Simulation summary

| formula | symmetry | functional | result |
|---|---|---|---|
| K2Am2Ti3O10 | Fmm2 | r²SCAN | nearest-neighbour Ti–O distance 1.75 Å; nearest-neighbour Am–O distance 2.49 Å; nearest-neighbour K–O distance 2.75 Å |
| Fr$_2$Pb$_2$S$_3$ | I2$_1$3 | r2SCAN+rVV10 | electric field gradient V$_{zz}$ at Fr 11.2 ×10²¹ V/m²; asymmetry parameter of the electric field gradient at Fr 0.00; electric field gradient V$_{zz}$ at Pb -13.5 ×10²¹ V/m²; asymmetry parameter of the electric field gradient at Pb 0.00; electric field gradient V$_{zz}$ at S 12.6 ×10²¹ V/m²; asymmetry parameter of the electric field gradient at S 0.22 |
| CaNi4SbP2 | P4/mmm | r²SCAN | Ni 3d orbital occupancy per atom 9.0; DOS-weighted average of E − E$_F$ over occupied Ni 3d states -2.13 eV; Sb 5s orbital occupancy per atom 1.6; DOS-weighted average of E − E$_F$ over occupied Sb 5s states -10.56 eV; Sb 5p orbital occupancy per atom 3.7; DOS-weighted average of E − E$_F$ over occupied Sb 5p states -4.35 eV |
| EuV$_2$O$_2$F$_8$ | P$\bar{1}$ | r2SCAN+rVV10 | Eu 5d orbital occupancy per atom 0.7; DOS-weighted average of E − E$_F$ over occupied Eu 5d states -6.41 eV; Eu 4f orbital occupancy per atom 6.5; DOS-weighted average of E − E$_F$ over occupied Eu 4f states -0.77 eV; V 3d orbital occupancy per atom 2.8; DOS-weighted average of E − E$_F$ over occupied V 3d states -5.71 eV |
| YZnPS | R$\bar{3}$m | r2SCAN+rVV10 | hull distance 80 meV atom⁻¹; atomization energy per atom 4.53 eV/atom; density ρ 4.15 g/cm³ |
| Sr2PdCu | P21/m | r²SCAN | hyperbolic bandwidth 0.00 eV; mean ε2 over 800–2500 nm (interband only, no Drude term) 16 |
| Li$_4$AlRuO$_6$ | C2 | r²SCAN | Θ$_{CW}$ -91 K |
| Li2AgP2O7 | C2/c | r²SCAN | m*$_{DOS}$ (electrons) 10 m0; CB effective density of states at 300 K 8.2e+20 per cm³; energy difference from the first conduction band to the next with the same spin 3.46 eV; hole effective mass 21 m0; hole DOS effective mass 12 m0; effective density of states for holes at T = 300 K 1.1e+21 per cm³ |